Simulation summary

| Compound | Space group | Case | Theory | Result |
|---|---|---|---|---|
| CeRh6Si4 | P-6m2, no. 187 | - | r²SCAN | mean atomic volume 14.5 A^3/atom |
| CaPtAl4Si2 | P-3m1, no. 164 | - | PBEsol | mean atomic volume 19.5 A^3/atom |
| rock-salt ThC | - | (100) surface | r2SCAN+rVV10 | surface energy 1.10 J/m^2 |
| UOTe | P4/nmm | - | r²SCAN | enthalpy of formation -2.41 eV/atom |